DFT results

compound  space group  case  functional  result
NaLiMnS2  Cm  -  HSE  Hill shear modulus 21.56 GPa; Hill-averaged Young's modulus 54.54 GPa; maximum local spin moment 4.405 μB; Poisson's ratio νH in the Hill approximation 0.265; isotropic aggregate VP 5.129 km/s; speed of sound (shear waves, polycrystal) 2.900 km/s
orthorhombic AuGe4 (gold germanide)  Ccce, no. 68  (010)-plane biaxial strain: +2.4%, cell clamped out of plane  HSE  electronic DOS in a window of about ±0.2 eV centered on the Fermi energy 0.356 states/eV per atom; strain-induced change in total energy 11.83 meV atom⁻¹; mean biaxial stress (tension positive) 3.765 GPa